Calculated properties

With r2SCAN, we obtain for strontiofluorite (SrF2) (+1% biaxial strain parallel to (110), zero out-of-plane strain) a frequency of the lowest Γ-point optical mode (negative values denote imaginary frequencies) of 206.6 cm-1 and an average high-frequency dielectric constant of 2.146. Measurements on unstrained SrF2 (fluorite, Fm-3m) find an electronic permittivity of 2.07.
Calculations on monoclinic Ni2FeMn [C2/m, no. 12] (+2% [100] uniaxial strain) with MACE-MPA-0 (machine-learned potential) (remark: not the ground state) yield a volume of 12 Å^3/atom.
Calculations on tetragonal ordered In0.5Ga0.5S [P4/mmm, no. 123] with PBEsol yield an elastic stiffness c33 of 137.3 GPa and an elastic stiffness c44 of 22.22 GPa.
Calculations on trigonal Pd5Ag9 [P3m1, no. 156] with vdW-DF-C09 yield a volume of 16 Å^3/atom.
Calculations on monoclinic Al2ZnNiZr2 [C2/m, no. 12] (-3% biaxial strain parallel to (001), zero out-of-plane strain) with PBE yield an electronic density of states near the Fermi level (within about 0.2 eV) of 0.664 states/eV per atom, a strain energy of 27.87 meV per atom and a mean in-plane stress (negative in compression) of -9.530 GPa.
Calculations on CdHg5Te6 [C2] with LDA yield a Hill shear modulus of 16.97 GPa, a Hill-averaged Young's modulus of 43.87 GPa, a Poisson's ratio (Hill) of 0.292, a polycrystalline longitudinal sound velocity of 2.523 km/s and a polycrystalline transverse sound velocity of 1.367 km/s.
Calculations on trigonal ZrTe2 [P-3m1, no. 164] with r2SCAN yield an electronic density of states near the Fermi level (within about 0.2 eV) of 0.274 states/eV per atom and an average vF of 5.138 10⁵ m/s.
With PBE, we obtain for tetragonal ScBN2 [P4/mmm, no. 123] (remark: doubtful) an electronic density of states near the Fermi level (within about 0.2 eV) of 0.171 states/eV per atom.
With GW (G0W0@PBE), we obtain for RbCaInP2 [P-4m2] (+2.4% biaxial strain in the (001) plane) a calculated lowest direct bandgap of 1.523 eV.
Calculations on orthorhombic MgGeO2 [Pnma, no. 62] with LDA yield a calculated lowest direct bandgap of 1.255 eV.
With LDA, we obtain for AgLiS [Cmcm] a calculated lowest direct bandgap of 1.822 eV.
With PBE, we obtain for tetragonal ZnMg3S2Se2 [I4/mmm, no. 139] (+1.5% [100] uniaxial strain) (remark: doubtful: the gap is so narrow that the bands may be inverted) an electron effective mass of 0.25 m0.